Ba₂Si₃Ge [Imm2]
functional: DFT (LDA)
near-Fermi-level density of states (DOS, window half-width ≈ 0.2 eV): 0.520 states/eV per atom

In₂AuNi₂Cu [Cmmm]
functional: DFT-PBEsol
near-Fermi-level density of states (DOS, window half-width ≈ 0.2 eV): 0.525 states/eV per atom

TiW₄Nb₂Ta [R-3m]
functional: BLYP
near-Fermi-level density of states (DOS, window half-width ≈ 0.2 eV): 0.877 states/eV per atom

CoRu₃Sc₂ [R-3m], ε_[0001] = +2%, uniaxial
functional: DFT-HSE06
near-Fermi-level density of states (DOS, window half-width ≈ 0.2 eV): 0.422 states/eV per atom
electron spin polarization in an energy window around EF: -22.16 %
maximum site-projected spin moment: 1.858 μ_B

GeC [P3m1], on the lattice of SiC
functional: TPSS
near-Fermi-level density of states (DOS, window half-width ≈ 0.2 eV): 0.237 states/eV per atom

PtFe₃ [Pm-3n], magnetic ordering: UUD
functional: DFT-r2SCAN
near-Fermi-level density of states (DOS, window half-width ≈ 0.2 eV): 0.835 states/eV per atom
electron spin polarization in an energy window around EF: 5.20 %
maximum site-projected spin moment: 3.058 μ_B
ΔE vs. the FM-start solution: 245.6 meV per Fe atom
lab value: PtFe3 (ordered fcc, Pm-3m): ordered moment 2.7 μB (for Fe)

In₈Cd [I4/mmm], P = 2 GPa
functional: SCAN
near-Fermi-level density of states (DOS, window half-width ≈ 0.2 eV): 0.386 states/eV per atom

PtHfSe₂Te₂ [C2/m]
functional: rev-vdW-DF2
near-Fermi-level density of states (DOS, window half-width ≈ 0.2 eV): 0.292 states/eV per atom

Ni₂RhIr₇ [P3m1], ε_[0001] = -3%, uniaxial
functional: DFT-HSE06
remark: doubtful: the average over energy may be far from the value at the Fermi level itself, and can even change the other way
near-Fermi-level density of states (DOS, window half-width ≈ 0.2 eV): 0.881 states/eV per atom

Ca2WInO6 [Fm-3m]
functional: DFT-PBEsol
remark: doubtful: the average over energy may be far from the value at the Fermi level itself, and can even change the other way
near-Fermi-level density of states (DOS, window half-width ≈ 0.2 eV): 0.703 states/eV per atom

In2Ga2NAs3 [P3m1]
functional: DFT-PBEsol
near-Fermi-level density of states (DOS, window half-width ≈ 0.2 eV): 0.159 states/eV per atom

Ga₃AgCa [I-4m2]
functional: OFR2
near-Fermi-level density of states (DOS, window half-width ≈ 0.2 eV): 0.334 states/eV per atom